Computed values

[HSE] alpha-SnO (P4/nmm), interstitial Zn: Zn–Sn nearest-neighbour bond length for charge +2 = 2.51 Å